First-principles data

wurtzite GaN with Sc on 25% of the cation sites, (0001) film at +2% biaxial strain, one quasi-random Ga36Sc12N48 cell by r²SCAN+rVV10 → ρ 5.254 g cm⁻³, effective polar phonon frequency perpendicular to c 519 1/cm, effective polar phonon frequency (∥ c) 447 1/cm